First-principles data

| compound | system | theory | result |
|---|---|---|---|
| antipolar orthorhombic (Pbca) HfO2 with La on 6.25% of the cation sites and Mo on 3.12% of the cation sites | stress-free, one quasi-random Hf29La2MoO64 cell | r2SCAN+rVV10 | cell volume per cation 33.55 Å³ |
| wurtzite-type AlN with calcium substituted on 8.33% and silicon on 8.33% of the cation sites | stress-free, one quasi-random Al40Ca4Si4N48 cell, lowest unconstrained path found for polarization reversal in 48 formula units | r2SCAN+rVV10 | volume per cation at the transition state 21.84 Å³; axial ratio c/a at the transition state 1.613; calculated energy gap (at the transition state) 3.4 eV |
| cation-deficient wurtzite Al$_{0.75}$Sc$_{0.25}$N with 2.08% of cation sites vacant to compensate O on 6.25% of anion sites | (0001) film at +3% biaxial strain, one quasi-random Al35Sc12N45O3 cell | r2SCAN+rVV10 | cell volume per cation 23.06 Å³; axial ratio 1.458; ⟨u⟩ 0.4076; average in-plane normal stress, (σ$_1$ + σ$_2$)/2, tension positive 9.0 GPa |
| sphalerite-type GaN with La occupying 33.3% of the cation sublattice | stress-free, one quasi-random Ga32La16N48 cell | r2SCAN+rVV10 | cell volume per cation 28.04 Å³ |